formula, symmetry, method, N(E) within ~0.2 eV of E_F [states/eV per atom], mean carrier speed at the Fermi energy [10⁵ m/s]
rhombohedral Se2 Sn1 Zn1, R-3m, DFT-PBEsol, 0.164, 6.140